[LDA] Al2Ni3PdTi2 in P-4m2: calculated band gap = 0.00 eV
[r2SCAN] K3ClBr2 in P-3m1, at 1.5 GPa: static permittivity = 4.3
[HSE06] LaK2RbCl6 in R3, +1.5% uniaxial strain along [0001]: calculated smallest direct gap = 6.688 eV
[SCAN] ScGe2TaO8 in I-4m2: energy of formation = -2.58 eV per atom
[r2SCAN] GdGa3O6 in R3: energy of formation = -2.42 eV per atom
[PBEsol] Al3GaP3Sb in R3m: hole mass (harmonic mean over directions) = 0.254 m_e, shear modulus (Hill average) = 41.18 GPa, Young's modulus (Hill average) = 104.5 GPa, elastic constant C11 = 137.0 GPa, elastic constant C12 = 47.53 GPa, elastic constant C13 = 40.97 GPa
[optB88-vdW] ZnFe2CrN in P4/mmm: net moment = 0.93 μB per atom
[r2SCAN+D4] La2BiO2 in I4/mmm: density of states within about 0.2 eV of the Fermi level = 0.152 states/eV per atom
[optB88-vdW] InGaNAs in Pmn21: density of states within about 0.4 eV of the Fermi level = 0.030 states/eV per atom
[r2SCAN] MgBaTe2 in R3m (remark: without LO-TO splitting): top optical phonon = 219 cm⁻¹
[PBEsol] Y2N in R-3m: energy of formation = -1.19 eV per atom
[PET-OMAD-S (machine-learned potential)] ordered InAs0.4Sb0.6 in R3m: bulk modulus = 46 GPa